densified form of amorphous SiO2, reaction Si-O + H2O → Si-OH + H-O of one molecule with one Si-O bond, at one 1.63 Å bond picked as typical, with the attacked Si bonded to 4 O, and the leaving O to 2 Si at an angle of 131° to the bond | PBE0-D3(BJ) on r2SCAN+rVV10 geometries (remark: the glass is a bond-switching model; the attacked bond doesn't fully break) | computed electronic gap of the cell at k = 0 in the transition state (TS): 8.05 eV | computed cell bandgap at the Γ point after the reaction: 7.75 eV